Computed values

Li2ScBiS4(010) surface [C2/m], thickness t = 9.5 Å by SCAN → electron affinity χ 4.0 eV
TaNbAl6 [C2/m], neutral missing Al atom (VAl) (next to 8 Al, 2 Nb and 2 Ta), 24-atom simulation cell, with respect to the elemental phases by PET-OMAD-S (machine-learned potential) → defect formation energy 2.0 eV
MnRh [Pm-3m], (110) surface, 4.2 Å film by SevenNet-0 (machine-learned potential) → surface formation energy 1.7 J/m^2
WMo3C4 [Pmm2], neutral Mo vacancy (site 1 of 2), 32-atom cell, from the pure elements by revPBE (remark: doubtful: it includes the strain energy of another functional's geometry) → defect formation energy 5.9 eV
SrCaPt2Cd [Imm2], (010) surface, 11.7 Å film by DFT (PBEsol) → work function Φ 3.3 eV
NaCl-type indium(II) telluride(110) surface, thickness t = 13.1 Å by revPBE+D3(BJ) (remark: doubtful) → surface formation energy 0.6 J/m^2
PtSb, (10-10) film, about 11 Å thick by revPBE → work function Φ 4.3 eV
TiRhCoAl [P4mm] by DFT (PBEsol) → length of lattice vector a 3.008 Å, c-axis lattice parameter 5.763 Å, density 7.539 g cm⁻³, average nearest-neighbor distance ⟨d_NN⟩ 2.539 Å, minimum distance between any two atoms 2.508 Å
stishovite (silicon(IV) oxide) [P42/mnm], (100)-oriented surface, thickness t = 10.5 Å by LAK → electron affinity χ 3.7 eV [experiment: SiO2 (amorphous): electron affinity = 0.9 eV (300 K, approximate)]
hexagonal ferrous telluride(10-10) surface [P63/mmc], thickness t = 10.7 Å by DFT (PBE) → net magnetic moment μ 1.0 μ_B/atom
lanthanum orthoantimonate (LaSbO4) [Pbcn] by DFT (PBE) (remark: doubtful: it includes the strain energy of another functional's geometry) → formation enthalpy -2.4 eV per atom
ThCr2Si2-type BaPd2As2 by DFT (PBEsol) → length of lattice vector a 4.454 Å, c-axis lattice parameter 10.46 Å, density 8.007 g cm⁻³, average nearest-neighbor distance ⟨d_NN⟩ 2.730 Å, minimum distance between any two atoms 2.554 Å [experiment: a = 4.486, c = 10.315 Å (high-temperature form, ThCr2Si2 type)]
Pd2Ni3 [C2/m] by SevenNet-l3i5 (machine-learned potential) → formation enthalpy 0.0 eV per atom
Cu2InAlO4(010) surface [C2/m], thickness t = 6.1 Å by RPBE → computed energy band gap 0.5 eV
K3BiS4 [Cmc21] by DFT (PBE) → formation enthalpy -0.8 eV per atom
wurtzite silver monobromide(11-20) surface [P63mc], thickness t = 8.7 Å by r2SCAN meta-GGA → IP 6.3 eV [experiment: AgBr (Fm-3m): ionisation energy = 6 eV (photoemission threshold)]
In2TeSe [R3m], free-standing 2D crystal, layer count 1 by PBE+D3(BJ) → computed lowest direct bandgap 1.173 eV
Nb3VSe8 [P3m1], neutral missing Nb atom (Va_Nb) (site 1 of 3), 36-atom simulation cell by PBE+D3(BJ) → average outward relaxation of the first-neighbor shell around the defect -0.075 Å, maximum atomic displacement in the host lattice 0.108 Å
Mg3Au [P-3c1] by DFT (PBE) → average DOS within approximately ±0.4 eV of the Fermi level 0.313 states/eV per atom
Sn2Si4C3Ge3 [P3m1], neutral missing Sn atom (VSn) (4-fold site), 36-atom simulation cell by SCAN → average DOS within approximately ±0.4 eV of the Fermi level 0.223 states/eV per atom
B1 yttrium monoantimonide(001) surface, thickness t = 6.1 Å by DFT (PBEsol) → surface formation energy 0.6 J/m^2
L11 NiCu [R-3m], (11-20) surface, 5.0 Å film by DFT (PBE) → work function Φ 4.4 eV
Ta2O5 [Pmmn], (010) surface, 19.5 Å film by DFT (PBEsol) → surface formation energy 0.8 J/m^2
NbMoS4 [Cm], free-standing 2D crystal, number of layers: 3 by PBE+D3(BJ) → work function Φ 6.1 eV
magnesium aluminium oxide (MgAl2O4) [Imma], neutral missing O atom (VO) (next to 3 Al and 1 Mg), 28-atom simulation cell, with respect to the elemental phases by DFT (PBEsol) → defect formation energy 6.8 eV
CaSn(010) surface [Cmcm], thickness t = 22.9 Å by DFT (PBEsol) → average DOS within approximately ±0.2 eV of the Fermi level 0.463 states/eV per atom
4H-copper(0001) surface [P63/mmc], thickness t = 14.5 Å by DFT (PBEsol) → average nearest-neighbor distance ⟨d_NN⟩ 2.512 Å, film thickness measured between the outermost atomic centers 12.30 Å, minimum distance between any two atoms 2.506 Å
W2Mo [Cmme], (110) surface, 3.8 Å film by DFT-LDA → surface formation energy 3.6 J/m^2
ferrous disulfide (FeS2), (001) thin film, ~8 Å thick by DFT (PBEsol) → computed energy band gap 0.5 eV
halite (common salt), Cl-site Se (SeCl), 1 in every 27 substituted by DFT (PBEsol) → length of lattice vector a 5.627 Å, average distance from the dopant site to its 6 nearest neighbors 2.907 Å, relative change in volume per atom 0.905 %
Cd3Hg2S3Se2(11-20) surface [R3m], thickness t = 6.4 Å by DFT (PBE) → IP 5.6 eV
Hf2Zr3SiCN3 [Imm2] by DFT (PBEsol) (remark: doubtful: the cell and its end members may not have kept one structure) → alloy formation enthalpy from the Immm parent compounds Hf2Zr3C2N3 and Hf2Zr3Si2N3 44.60 meV/atom